First-principles data

α-cristobalite SiO2(101) with 4.9 single silanols per nm², reaction O-Ge(OMe)3* + H2O → O-Ge(OH)(OMe)2* + MeOH (co-reactant's ligand exchange; following O-H* + Ge(OMe)4 → O-Ge(OMe)3* + MeOH; the grafted Ge is bonded to one O of the surface), 1.63 nm² cell | transition-state theory on rev-vdW-DF2//r2SCAN+rVV10 (remark: r2SCAN+rVV10 missed its lab check on barriers; a higher saddle may lie on the way; the products lie above the transition state) | log10 of the rate constant of crossing the barrier in s⁻¹ (from the adsorbed state, 300 °C): 5.9 | log10 of the rate constant of crossing the barrier in s⁻¹ (from the adsorbed state, 400 °C): 7.0
β-Si3N4(0001) with surface group densities of 6.0 nm⁻² for NH2 and 6.0 nm⁻² for NH, etch step (*N)2(*NH)Si(CF3) + HCl(g) → (*N)2(*NH)SiCl + CHF3(g) (HCl replacing CF3), 1.50 nm² cell | transition-state theory on HSE06-D3(BJ)//r2SCAN+rVV10 with a CCSD(T) cluster correction (remark: r2SCAN+rVV10 missed its lab check on barriers; a higher saddle may lie on the way; a proton is already shared or passed in the adsorbed state) | log10 of the rate constant of crossing the barrier in s⁻¹ (from the adsorbed state, 25 °C): -39.8 | log10 of the rate constant of crossing the barrier in s⁻¹ (from the adsorbed state, 250 °C): -16.7 | log10 of the rate constant of crossing the barrier in s⁻¹ (from the adsorbed state, 600 °C): -4.3
hydroxylated β-Ga2O3(010), with 5.8 terminal OH and 5.8 bridging OH per nm², reaction O-H* + GaMe2(OiPr) → O-GaMe(OiPr)* + CH4 (first ligand exchange), 1.37 nm² cell | transition-state theory on ωB97M-V//r2SCAN+rVV10 (remark: r2SCAN+rVV10 missed its lab check on barriers; a higher saddle may lie on the way; other bonds change too) | log10 of the rate constant of crossing the barrier in s⁻¹ (from the adsorbed state, 100 °C): -5.3 | log10 of the rate constant of crossing the barrier in s⁻¹ (from the adsorbed state, 200 °C): -1.6 | log10 of the rate constant of crossing the barrier in s⁻¹ (from the adsorbed state, 300 °C): 0.9 | log10 of the rate constant of crossing the barrier in s⁻¹ (from the adsorbed state, 400 °C): 2.6
Si(110) surface with its remaining dangling bonds terminated by H, reaction Cl* + H* → HCl(g) (recombinative desorption) at two top atoms that face each other across a trough (Si-Cl and Ge-H), 1.25 nm² cell | transition-state theory on HSE06-D3(BJ)//r2SCAN+rVV10 (remark: r2SCAN+rVV10 missed its lab check on barriers; the products lie above the transition state) | log10 of the rate constant of crossing the barrier in s⁻¹ (400 °C): -5.9 | log10 of the rate constant of crossing the barrier in s⁻¹ (600 °C): -1.3 | log10 of the rate constant of crossing the barrier in s⁻¹ (800 °C): 1.6 | log10 of the rate constant of crossing the barrier in s⁻¹ (1000 °C): 3.6
hydroxylated monoclinic ZrO2(001), with 7.5 bridging OH per nm², reaction O-Ti(NMe2)3* + H2O → O-Ti(NMe2)2(OH)* + HNMe2 (co-reactant's ligand exchange; following O-H* + Ti(NMe2)4 → O-Ti(NMe2)3* + HNMe2; the grafted Ti is bonded to two O and one OH of the surface), 1.07 nm² cell | transition-state theory on HSE06-D3(BJ)//r2SCAN+rVV10 (remark: r2SCAN+rVV10 missed its lab check on barriers; a higher saddle may lie on the way; a lower path may exist; the barrier may be largely the molecule's release from another site) | log10 of the rate constant of crossing the barrier in s⁻¹ (from the adsorbed state, 300 °C): -2.5 | log10 of the rate constant of crossing the barrier in s⁻¹ (from the adsorbed state, 400 °C): -0.2
clean GaSb(110) surface, reaction Te(C2H5)2(g) → TeC2H5* + C2H5* (dissociative adsorption; TeC2H5 goes to the Sb atom and C2H5 to the Ga atom) at two bonded surface atoms (bare Ga and bare Sb), 1.58 nm² cell | transition-state theory on RPBE//r2SCAN+rVV10 (remark: r2SCAN+rVV10 missed its lab check on barriers) | log10 of the rate constant of crossing the barrier in s⁻¹ (from the adsorbed state, 400 °C): 1.5 | log10 of the rate constant of crossing the barrier in s⁻¹ (from the adsorbed state, 550 °C): 3.7 | log10 of the rate constant of crossing the barrier in s⁻¹ (from the adsorbed state, 700 °C): 5.2
(OH + H)/Ge(100)-(2×1) (one pair on each dimer, every OH on the same side of the row), etch step (*Ge)2(*GeH)Ge(OH) + HF(g) + HF(g) → (*Ge)2(*GeH)GeF + HF(g) + H2O(g) (HF replacing OH, with a second HF as the proton's relay), at the Ge that starts bonded to O at 1.80, Ge at 2.44, Ge at 2.45 and Ge at 2.52 Å, whose 1.80 Å bond breaks, 1.28 nm² cell | transition-state theory on rev-vdW-DF2//r2SCAN+rVV10 (remark: r2SCAN+rVV10 missed its lab check on barriers; the products lie above the transition state) | log10 of the rate constant of crossing the barrier in s⁻¹ (from the adsorbed state, 25 °C): 2.0 | log10 of the rate constant of crossing the barrier in s⁻¹ (from the adsorbed state, 250 °C): 6.8 | log10 of the rate constant of crossing the barrier in s⁻¹ (from the adsorbed state, 600 °C): 9.4
clean Pt(111), reaction Co(C5H5)(CO)* → Co(C5H5)* + CO* (further dissociation; following CoCp(CO)2 → Co(C5H5)(CO)* + CO*; the grafted Co is bonded to three Pt of the surface), 1.07 nm² cell | transition-state theory on rev-vdW-DF2//r2SCAN+rVV10 (remark: not checked against measurements; its electronic state is in doubt) | log10 of the rate constant of crossing the barrier in s⁻¹ (from the start of the path, 100 °C): 8.2 | log10 of the rate constant of crossing the barrier in s⁻¹ (from the start of the path, 200 °C): 9.2 | log10 of the rate constant of crossing the barrier in s⁻¹ (from the start of the path, 300 °C): 9.9 | log10 of the rate constant of crossing the barrier in s⁻¹ (from the start of the path, 400 °C): 10.4